DFT results

According to PET-OMAD-S (machine-learned potential), tetragonal ZrOS in P4/nmm (-1% uniaxial strain along [110]) (remark: without LO-TO splitting) has a highest optical phonon frequency at Γ of 581 cm⁻¹.
At the r²SCAN level, tetragonal NbCrC in P4/nmm, #129 shows a volume per atom of 11.5 A^3/atom.